Calculated properties

Cd<sub>2</sub>HgS<sub>3</sub> (P3m1), v<sub>S</sub> (q = 0) defect (site 4 of 6), supercell of 36 atoms
functional: GGA-PBEsol
mean radial displacement of the defect's first coordination shell (positive outward): -0.378 Å
maximum atomic displacement in the host lattice: 1.136 Å